First-principles data

At the DFT (r2SCAN) level, thorium monosulfide in P6₃/mmc shows a magnetic moment per atom of 0.00 μB per atom.

According to r²SCAN+rVV10, PtZnSn in R-3m has a magnetic moment per atom of 0.00 μB per atom.